DFT results

Sb2 Te3 [Fdd2], Pb on the Sb site, 1/12 substitution
functional: DFT (r2SCAN)
remark: doubtful: the cells may differ in a second way, such as a distortion that only some of them made, so their differences needn't come from the stated change
substitution energy: -0.57 eV

SnPtSSe3 [P3m1]
functional: optB88-vdW
density of states N(E) averaged over approximately EF ± 0.4 eV: 0.113 states/eV per atom

Se1 Te1 [P212121]
functional: DFT (r2SCAN)
remark: doubtful: it includes the strain energy of another functional's geometry
ΔHf: 0.12 eV atom⁻¹

alpha-Ta2C [P-3m1], Ge on the Ta site, 1/18 substitution
functional: DFT (r2SCAN)
substitution energy: 3.57 eV